Simulation summary

Compound	Case	Functional	Remark	Result
In-substituted wurtzite AlN (33.3% cation-site substitution)	(0001) film, +2% biaxial strain, one Al₃₂In₁₆N₄₈ SQS, single-domain	r2SCAN+rVV10	this method missed its lab check	d33,f along the film normal 5.80 pm/V
Y-substituted wurtzite AlN (8.33% cation-site substitution)	(0001) film, -2% biaxial strain, one Al₄₄Y₄N₄₈ SQS, single-domain	LDA	the same calculation in r2SCAN+rVV10 missed its lab check	d33,f along the film normal 3.99 pm/V
Al-substituted polar orthorhombic Hf₀.₅Zr₀.₅O₂ with Al on 6.25% of cation sites and 1.56% of the O sites vacant to compensate it	(001) film, -3% biaxial strain, Hf₁₅Zr₁₅Al₂O₆₃ SQS cell, single domain, axis 1 = long axis, axis 3 ∥ P (fluorite reference)	r2SCAN+rVV10	not checked against measurements	d33,f along the film normal -0.51 pm/V
wurtzite polymorph of ZnO	(0001)-oriented film, ε = +1% (biaxial), monodomain	GGA-PBEsol	not checked against measurements; may be wrong, to judge by measurements	d33,f along the film normal 6.96 pm/V
charge-compensated Al/Ce co-doped polar orthorhombic Hf₀.₅Zr₀.₅O₂ (Pca2_1) with Al on 12.5% and Ce on 6.25% of cation sites and vacancies on 3.12% of O sites	zero external stress, one Hf₁₃Zr₁₃Al₄Ce₂O₆₂ SQS supercell, one domain, index 1 for the long axis and 3 for the polar axis, pointing along P relative to fluorite	r²SCAN	not checked against measurements; the polar phase is strongly distorted	d33,f with in-plane substrate clamping, along c -6.02 pm/V
Sr-substituted polar orthorhombic ZrO₂ with Sr on 3.12% of cation sites and 1.56% of the O sites vacant to compensate it	(001) film, +2% biaxial strain, Zr₃₁SrO₆₃ SQS cell, single domain, axis 1 = long axis, axis 3 ∥ P (fluorite reference)	r2SCAN+rVV10	not checked against measurements	d33,f along the film normal -6.65 pm/V
Gd-substituted polar orthorhombic HfO₂ with Gd on 12.5% of cation sites and 3.12% of the O sites vacant to compensate it	(001) film, +2% biaxial strain, Hf₂₈Gd₄O₆₂ SQS cell, single domain, axis 1 = long axis, axis 3 ∥ P (fluorite reference)	LDA	not checked against measurements	d33,f along the film normal -4.61 pm/V
polar orthorhombic (Pca21) ZrO2 with Ga on 6.25% of the cation sites and compensating vacancies on 1.56% of the O sites	(001) film at -2% biaxial strain, one quasi-random Zr30Ga2O63 cell, single domain, axis 1 the long one and 3 along the polarization as counted from fluorite	r2SCAN+rVV10	not checked against measurements; functionals disagree widely	d33,f along the film normal -1.24 pm/V
HfO₂ (Pca2₁) doped with Ti at 6.25% of the cation sublattice	(111) film, 0% biaxial strain, Hf₃₀Ti₂O₆₄ SQS cell, single domain, axis 1 = long axis, axis 3 ∥ P (fluorite reference)	GGA-PBEsol	not checked against measurements	d33,f along the film normal -1.27 pm/V
Sc-substituted wurtzite GaN (41.7% cation-site substitution)	(0001) film, -1% biaxial strain, one Ga₂₈Sc₂₀N₄₈ SQS, single-domain	r²SCAN	the same calculation in r2SCAN+rVV10 missed its lab check	d33,f along the film normal 6.40 pm/V
Hf₀.₅Zr₀.₅O₂ (Pca2₁) doped with Si at 6.25% of the cation sublattice	zero external stress, one Hf₁₅Zr₁₅Si₂O₆₄ SQS supercell, one domain, index 1 for the long axis and 3 for the polar axis, pointing along P relative to fluorite	LDA	not checked against measurements	d33,f with in-plane substrate clamping, along c -4.17 pm/V
Lu-substituted wurtzite AlN (16.7% cation-site substitution)	(0001) film, +3% biaxial strain, one Al₄₀Lu₈N₄₈ SQS, single-domain	GGA-PBEsol	the same calculation in r2SCAN+rVV10 missed its lab check	d33,f along the film normal 13.63 pm/V
Ba-substituted polar orthorhombic ZrO₂ with Ba on 6.25% of cation sites and 3.12% of the O sites vacant to compensate it	(111) film, +2% biaxial strain, Zr₃₀Ba₂O₆₂ SQS cell, single domain, axis 1 = long axis, axis 3 ∥ P (fluorite reference)	LDA	not checked against measurements; the polar phase is strongly distorted	d33,f along the film normal 0.23 pm/V
Y-substituted wurtzite Al₀.₇₅Sc₀.₂₅N (16.7% cation-site substitution)	(0001) film, -3% biaxial strain, one Al₂₈Sc₁₂Y₈N₄₈ SQS, single-domain	LDA	the same calculation in r2SCAN+rVV10 missed its lab check	d33,f along the film normal 8.40 pm/V
polar orthorhombic (Pca21) HfO2 with Si on 6.25% of the cation sites	(111) film at -2% biaxial strain, one quasi-random Hf30Si2O64 cell, single domain, axis 1 the long one and 3 along the polarization as counted from fluorite	r2SCAN+rVV10	not checked against measurements	d33,f along the film normal -8.47 pm/V
La-substituted polar orthorhombic ZrO₂ with La on 12.5% of cation sites and 3.12% of the O sites vacant to compensate it	(111) film, 0% biaxial strain, Zr₂₈La₄O₆₂ SQS cell, single domain, axis 1 = long axis, axis 3 ∥ P (fluorite reference)	r²SCAN	not checked against measurements; the polar phase is strongly distorted	d33,f along the film normal -0.25 pm/V